First-principles data

orthorhombic B1 Ca1 In1 O4 [Pnma]
functional: G0W0 with spin-orbit coupling
calculated band-gap energy: 5.52 eV

rhombohedral Ga1 O6 Sc3 [R-3]
functional: G0W0 with spin-orbit coupling
calculated band-gap energy: 7.11 eV

tetragonal ordered Cd0.5Zn0.5S [P-4m2]
functional: DD-RSH-CAM with spin-orbit coupling
calculated band-gap energy: 3.13 eV

SnH6S2Cl6 [P321]
functional: DFT-HSE06
calculated band-gap energy: 4.21 eV